First-principles data

With r²SCAN+rVV10, we obtain for the reaction NH2N(CH3)2(g) → NH2* + N(CH3)2* (dissociative adsorption; NH2 goes to the N atom and N(CH3)2 to the Ga atom) at two bonded surface atoms (bare Ga and bare N) on clean GaN(10-10) surface (surface cell area 1.32 nm²) a ΔE$_{ZPE}$ of adsorption, prior to reaction of 0.11 eV and a zero-point energy correction to the reaction energy from the separated reactants to the product of 0.02 eV.
Calculations on MoI$_4$(ads) → MoI$_3$(ads) + I(ads) on Mo$_3$Si(110) (Si termination, Si precoverage 8.9 nm⁻²) (1.35 nm² surface supercell) with RPBE//rev-vdW-DF2 yield a transition-state energy relative to the adsorbed reactant of 0.09 eV, a transition-state energy referenced to the vapor-phase reactant of -0.71 eV and a change in transition-state energy from the clean surface, with both energies relative to the gas of 0.99 eV.